Q: What does DFT (PBE) give for V substituting for Ti (next to 4 C and 2 N) in Ti5C2N3 (space group C2/m) (1 in 15)?
A: The N(E) within ~0.4 eV of EF is 0.348 states/eV per atom.

Task: estimate the DFT (PBE) result for NbWS4 (space group P-6m2) (remark: doubtful: the average over energy may be far from the value at the Fermi level itself, and can even change the other way).
Answer: N(E) within ~0.4 eV of EF 0.360 states/eV per atom

Q: What does rSCAN give for a substitutional Ti impurity at the Sc site in C15 ScAl2 (substituted fraction x = 1/8)?
A: The N(E) within ~0.4 eV of EF is 0.497 states/eV per atom.

Task: estimate the r2SCAN meta-GGA result for the Al-Ga compound AlGa (space group #123).
Answer: N(E) within ~0.4 eV of EF 0.350 states/eV per atom

Task: estimate the revPBE result for the Mo-Ru compound MoRu3 (space group #194).
Answer: N(E) within ~0.4 eV of EF 0.955 states/eV per atom

Task: estimate the optB86b-vdW result for HfTiSe2Te2 (space group #156).
Answer: N(E) within ~0.4 eV of EF 0.346 states/eV per atom

Task: estimate the vdW-DF-C09 result for IrPtGeSi (space group #6) (with -1.5% equibiaxial strain parallel to (001) in the ordered crystal's frame).
Answer: N(E) within ~0.4 eV of EF 0.186 states/eV per atom

Q: What does MS2 give for Sc2FeCoRh2 (space group C2/m)?
A: The N(E) within ~0.4 eV of EF is 0.675 states/eV per atom, the spin polarisation in the vicinity of the Fermi level is 0.64 % and the largest on-site spin moment is 2.475 μ_B.

Q: What does DFT (PBEsol) give for the barium tantalum oxide BaTaO3 (space group #221)?
A: The N(E) within ~0.4 eV of EF is 0.227 states/eV per atom.

Task: estimate the WC result for Hf2ZrAl (space group Pmm2).
Answer: N(E) within ~0.4 eV of EF 0.917 states/eV per atom

Task: estimate the WC result for W5Ge2Si8 (space group C2/m).
Answer: N(E) within ~0.4 eV of EF 0.170 states/eV per atom

Task: estimate the DFT-LDA result for a neutral Mo vacancy (next to 6 N) in NbMo2CN2 (space group #156) (supercell of 24 atoms).
Answer: N(E) within ~0.4 eV of EF 0.362 states/eV per atom

Task: estimate the vdW-DF-C09 result for neutral H in an interstitial position in tungsten molybdenum rhenium sulfide WMo2ReS8 (space group #25) (supercell of 24 atoms).
Answer: N(E) within ~0.4 eV of EF 0.312 states/eV per atom

Q: What does DFT (PBEsol) give for a substitutional Al impurity at the Sn site (site 6 of 7) in tin silicide Sn7Si5 (space group #156) (4.76% Al doping)?
A: The N(E) within ~0.4 eV of EF is 0.199 states/eV per atom.

Task: estimate the DFT (PBE) result for Si2CGe (space group #160).
Answer: N(E) within ~0.4 eV of EF 0.106 states/eV per atom and highest zone-center phonon frequency of the computed cell 718.3 1/cm

Task: estimate the WC result for IrCS4 (space group #14).
Answer: N(E) within ~0.4 eV of EF 0.133 states/eV per atom

Q: What does r2SCAN meta-GGA give for KTiZrSnO6 (space group Cm) (remark: doubtful: the average over energy may be far from the value at the Fermi level itself, and can even change the other way)?
A: The N(E) within ~0.4 eV of EF is 0.246 states/eV per atom.

Q: What does r2SCAN meta-GGA give for Zn substituting for Pd in Ag4PdCuSn2 (space group Pm) (1 in 4)?
A: The N(E) within ~0.4 eV of EF is 0.277 states/eV per atom.

Q: What does DFT (PBEsol) give for PbSi2Ge3 (space group P3m1)?
A: The N(E) within ~0.4 eV of EF is 0.168 states/eV per atom.

Task: estimate the PBE+D4 result for a neutral Li-on-Be antisite in Be2Li (space group Fd-3m) (48-atom cell).
Answer: N(E) within ~0.4 eV of EF 0.267 states/eV per atom

Q: What does revPBE give for Co2PtNi (space group Cmmm)?
A: The N(E) within ~0.4 eV of EF is 1.139 states/eV per atom, the spin polarisation in the vicinity of the Fermi level is -65.50 % and the largest on-site spin moment is 1.755 μ_B.

Q: What does DFT (PBE) give for Ag substituting for Cd in hcp Cd (space group P63/mmc) (1 in 36)?
A: The N(E) within ~0.4 eV of EF is 0.283 states/eV per atom.

Q: What does r2SCAN meta-GGA give for a substitutional F impurity at the O site (site 5 of 5) in hafnium tungsten oxide HfWO5 (space group #6) (substituted fraction x = 1/20)?
A: The N(E) within ~0.4 eV of EF is 0.055 states/eV per atom.

Q: What does DFT (PBEsol) give for Ti substituting for Cr in NbCrN (space group P4/nmm) (1 in 8)?
A: The N(E) within ~0.4 eV of EF is 0.429 states/eV per atom.